1. intermediate in the aqueous cleavage of the Si-Si bond of Si(SiH3)2F-SiH3 (a cluster model of silicon) by water, 3 further explicit waters, in pure water, associative path; at this point: adduct: ωB97M-V/SMD//B3LYP-D4 Si-Si WBO (bond to leaving group) 0.95, partial charge on the central Si from IAO population analysis 0.60 e, IAO partial charge of the leaving silicon atom 0.36 e, Wiberg bond order of the new Si–O bond 0.44
2. first transition state in the aqueous cleavage of the Si-Si bond of Si(OH)F2-SiH3 (a cluster model of silicon) by water, 3 further explicit waters, in pure water, associative path; at this point: Si-O forms and 2 H transfers: ωB97M-V/SMD//B3LYP-D4 Si-Si WBO (bond to leaving group) 0.87, partial charge on the central Si from IAO population analysis 1.61 e, IAO partial charge of the leaving silicon atom 0.25 e, Wiberg bond index (WBI) for the incipient Si–O bond 0.51
3. the second transition state in the aqueous cleavage of the Si-Si bond of Si(OH)3-SiH3 (a cluster model of silicon) by HF2⁻, 4 further explicit waters, etchant at 1 mol/L, associative path; at this point: Si-Si breaks and 3 H transfers: ωB97M-V/SMD//B3LYP-D4 Si-Si WBO (bond to leaving group) 0.13, partial charge on the central Si from IAO population analysis 1.96 e, IAO partial charge of the leaving silicon atom -0.31 e
4. first transition state in the aqueous oxidation of the Si-Si bond of SiH2(OH)-SiH2PH2 (a cluster model of phosphorus-doped silicon) by peracetic acid, 3 further explicit waters, etchant at 1 mol/L, multistep oxidation; at this point: Si-O forms and 2 H transfers: ωB97M-V/SMD//B3LYP-D4 Si-Si WBO (bond to leaving group) 0.94, partial charge on the central Si from IAO population analysis 0.88 e, IAO partial charge of the leaving silicon atom 0.31 e, Wiberg bond index (WBI) for the incipient Si–O bond 0.29
5. the second transition state in the aqueous oxidation of the Si-Si bond of Si(SiH3)(OH)2-SiH3 (a cluster model of silicon) by H2O2 with HF, 3 further explicit waters, etchant at 1 mol/L, its parts already together, multistep oxidation; at this point: Si-O forms, Si-Si breaks, O-O breaks and 2 H transfers: ωB97M-V/SMD//B3LYP-D4 Si-Si WBO (bond to leaving group) 0.69, partial charge on the central Si from IAO population analysis 1.24 e, IAO partial charge of the leaving silicon atom 0.31 e
6. the intermediate in the aqueous oxidation of the Si-Si bond of Si(SiH3)F2-SiH3 (a cluster model of silicon) by ClO⁻, 3 further explicit waters, etchant at 1 mol/L, multistep oxidation; at this point: adduct: ωB97M-V/SMD//B3LYP-D4 Si-Si WBO (bond to leaving group) 0.87, partial charge on the central Si from IAO population analysis 1.16 e, IAO partial charge of the leaving silicon atom 0.31 e, Wiberg bond order of the new Si–O bond 0.51
7. intermediate in the aqueous oxidation of the Si-Si bond of SiH2(OH)-SiH2SiH3 (a cluster model of silicon) by peracetic acid, 3 further explicit waters, etchant at 1 mol/L, multistep oxidation; at this point: adduct: ωB97M-V/SMD//B3LYP-D4 Si-Si WBO (bond to leaving group) 0.94, partial charge on the central Si from IAO population analysis 0.89 e, IAO partial charge of the leaving silicon atom 0.15 e
8. the first transition state in the aqueous cleavage of the Si-Si bond of SiH-Si across the dimer of a nine-atom cage cut from Si(100) and capped with H (a cluster model of silicon) by water, 3 further explicit waters, in pure water, direct path with no adduct; at this point: Si-O forms, Si-Si breaks and H transfer: ωB97M-V/SMD//B3LYP-D4 Si-Si WBO (bond to leaving group) 0.48, partial charge on the central Si from IAO population analysis 0.48 e, IAO partial charge of the leaving silicon atom -0.24 e, Wiberg bond index (WBI) for the incipient Si–O bond 0.43
9. first transition state in the aqueous cleavage of the Si-Si bond of SiH2(SiH3)-SiH3 (a cluster model of silicon) by water (helped by NH3), 3 further explicit waters, etchant at 1 mol/L, associative path; at this point: Si-O forms: ωB97M-V/SMD//B3LYP-D4 Si-Si WBO (bond to leaving group) 0.98, partial charge on the central Si from IAO population analysis 0.34 e, IAO partial charge of the leaving silicon atom 0.36 e, Wiberg bond index (WBI) for the incipient Si–O bond 0.25
10. intermediate in the aqueous oxidation of the Si-Si bond of SiH2(OH)-SiH2OH (a cluster model of silicon) by peracetic acid, 3 further explicit waters, etchant at 1 mol/L, multistep oxidation; at this point: adduct: ωB97M-V/SMD//B3LYP-D4 Si-Si WBO (bond to leaving group) 0.88, partial charge on the central Si from IAO population analysis 0.88 e, IAO partial charge of the leaving silicon atom 0.76 e
11. second transition state in the aqueous oxidation of the Si-Si bond of SiH(SiH3)2-SiH3 (a cluster model of silicon) by H2O2 with F⁻, 3 further explicit waters, etchant at 1 mol/L, its parts already together, multistep oxidation; at this point: Si-O forms, Si-Si breaks, O-O breaks and H transfer: ωB97M-V/SMD//B3LYP-D4 Si-Si WBO (bond to leaving group) 0.66, partial charge on the central Si from IAO population analysis -0.02 e, IAO partial charge of the leaving silicon atom 0.69 e, Wiberg bond index (WBI) for the incipient Si–O bond 0.18
12. first intermediate in the aqueous cleavage of the Si-Si bond of Si(SiH3)2(OH)-SiH3 (a cluster model of silicon) by F⁻, 2 further explicit waters, etchant at 1 mol/L, associative path; at this point: adduct: ωB97M-V/SMD//B3LYP-D4 Si-Si WBO (bond to leaving group) 0.95, partial charge on the central Si from IAO population analysis 0.56 e, IAO partial charge of the leaving silicon atom 0.37 e, Wiberg bond order of the new Si–F bond 0.23
13. first transition state in the aqueous oxidation of the Si-Si bond of Si(OH)3-SiH3 (a cluster model of silicon) by peracetic acid with HF, 3 further explicit waters, etchant at 1 mol/L, its parts already together, multistep oxidation; at this point: Si-O forms and 2 H transfers: ωB97M-V/SMD//B3LYP-D4 Si-Si WBO (bond to leaving group) 0.89, partial charge on the central Si from IAO population analysis 1.51 e, IAO partial charge of the leaving silicon atom 0.29 e, Wiberg bond index (WBI) for the incipient Si–O bond 0.27
14. first intermediate in the aqueous cleavage of the Si-Si bond of SiH2(OH)-SiH2SiH3 (a cluster model of silicon) by F⁻, 3 further explicit waters, etchant at 1 mol/L, associative path; at this point: adduct: ωB97M-V/SMD//B3LYP-D4 Si-Si WBO (bond to leaving group) 0.92, partial charge on the central Si from IAO population analysis 0.95 e, IAO partial charge of the leaving silicon atom 0.12 e, Wiberg bond order of the new Si–F bond 0.40
15. second transition state in the aqueous oxidation of the Si-Si bond of Si(OH)3-SiH3 (a cluster model of silicon) by HO2⁻, 3 further explicit waters, etchant at 1 mol/L, multistep oxidation; at this point: Si-O forms, Si-Si breaks, O-O breaks and H transfer: ωB97M-V/SMD//B3LYP-D4 Si-Si WBO (bond to leaving group) 0.61, partial charge on the central Si from IAO population analysis 1.64 e, IAO partial charge of the leaving silicon atom 0.22 e
16. the first transition state in the aqueous cleavage of the Si-Si bond of Si(OH)-Si at a corner of a ten-atom cage cut from silicon and capped with H, as on a (111) face (a cluster model of silicon) by HF, 3 further explicit waters, etchant at 1 mol/L, associative path; at this point: Si-F forms and 2 H transfers: ωB97M-V/SMD//B3LYP-D4 Si-Si WBO (bond to leaving group) 0.80, partial charge on the central Si from IAO population analysis 0.74 e, IAO partial charge of the leaving silicon atom 0.06 e, Wiberg bond index (WBI) for the incipient Si–F bond 0.29
17. intermediate in the aqueous cleavage of the Si-Si bond of Si(SiH3)2(OH)-SiH3 (a cluster model of silicon) by HF2⁻, 6 further explicit waters, etchant at 1 mol/L, associative path; at this point: adduct: ωB97M-V/SMD//B3LYP-D4 Si-Si WBO (bond to leaving group) 0.82, partial charge on the central Si from IAO population analysis 0.71 e, IAO partial charge of the leaving silicon atom 0.17 e, Wiberg bond order of the new Si–F bond 0.30
18. second transition state in the aqueous oxidation of the Si-Si bond of SiH2(OH)-SiH(SiH3)2 (a cluster model of silicon) by peracetic acid, 3 further explicit waters, etchant at 1 mol/L, multistep oxidation; at this point: H transfer: ωB97M-V/SMD//B3LYP-D4 Si-Si WBO (bond to leaving group) 0.91, partial charge on the central Si from IAO population analysis 0.93 e, IAO partial charge of the leaving silicon atom -0.05 e
19. the second transition state in the aqueous oxidation of the Si-Si bond of Si(BH3⁻)(SiH3)(OH)-SiH3 (a cluster model of silicon with boron) by HO2⁻, 3 further explicit waters, etchant at 1 mol/L, multistep oxidation; at this point: Si-O forms, Si-Si breaks and O-O breaks: ωB97M-V/SMD//B3LYP-D4 (remark: continuum solvation is poor at so high a charge) Si-Si WBO (bond to leaving group) 0.76, partial charge on the central Si from IAO population analysis 0.63 e, IAO partial charge of the leaving silicon atom 0.55 e, Wiberg bond index (WBI) for the incipient Si–O bond 0.12
20. first transition state in the aqueous cleavage of the Si-Si bond of SiH3-SiH3 (a cluster model of silicon) by OH⁻, 3 further explicit waters, etchant at 1 mol/L, associative path; at this point: Si-O forms: ωB97M-V/SMD//B3LYP-D4 Si-Si WBO (bond to leaving group) 1, partial charge on the central Si from IAO population analysis 0.44 e, IAO partial charge of the leaving silicon atom 0.37 e, Wiberg bond index (WBI) for the incipient Si–O bond 0.16
21. first intermediate in the aqueous cleavage of the Si-Si bond of SiH3-SiH3 (a cluster model of silicon) by HO2⁻ (keeping its O-O bond), 3 further explicit waters, etchant at 1 mol/L, associative path; at this point: adduct: ωB97M-V/SMD//B3LYP-D4 Si-Si WBO (bond to leaving group) 0.97, partial charge on the central Si from IAO population analysis 0.52 e, IAO partial charge of the leaving silicon atom 0.33 e, Wiberg bond order of the new Si–O bond 0.31
22. second transition state in the aqueous cleavage of the Si-Si bond of Si(SiH3)(CH3)(OH)-SiH3 (a cluster model of silicon with carbon) by HF, 3 further explicit waters, etchant at 1 mol/L, associative path; at this point: Si-Si breaks and 2 H transfers: ωB97M-V/SMD//B3LYP-D4 Si-Si WBO (bond to leaving group) 0.18, partial charge on the central Si from IAO population analysis 1.39 e, IAO partial charge of the leaving silicon atom -0.26 e
23. third transition state in the aqueous cleavage of the Si-Si bond of Si(OSiH3)3-SiH3 (a cluster model of silicon under its native oxide) by HF, 3 further explicit waters, etchant at 1 mol/L, associative path; at this point: H transfer: ωB97M-V/SMD//B3LYP-D4 Si-Si WBO (bond to leaving group) 0.03, partial charge on the central Si from IAO population analysis 1.99 e, IAO partial charge of the leaving silicon atom -0.32 e
24. the first transition state in the aqueous cleavage of the Si-Si bond of Si(AsH2)(SiH3)(OH)-SiH3 (a cluster model of silicon with arsenic) by OH⁻, 3 further explicit waters, etchant at 1 mol/L, associative path; at this point: Si-O forms: ωB97M-V/SMD//B3LYP-D4 Si-Si WBO (bond to leaving group) 0.94, partial charge on the central Si from IAO population analysis 0.70 e, IAO partial charge of the leaving silicon atom 0.35 e, Wiberg bond index (WBI) for the incipient Si–O bond 0.12